HfCo5B2 [Immm] was studied in r2SCAN, where its real permittivity ε′ at 633 nm equals -0.39 and its absorptive part ε2 of the complex permittivity for 633 nm light equals 24.